Simulation summary

| formula | symmetry | system | theory | average volume per atom [Å^3/atom] |
|---|---|---|---|---|
| SnSi2Ge3 | Cm | - | HSE06 hybrid DFT | 24 |
| BaRh2GaAs | I4mm | +0.5% biaxial strain in the (100) plane | HSE06 hybrid DFT | 21 |
| Ca3Sn2PbTe6 | C2/m | - | DFT-LDA | 31 |
| ordered In0.4Al0.6As0.8P0.2 | R3m | - | r2SCAN meta-GGA | 24 |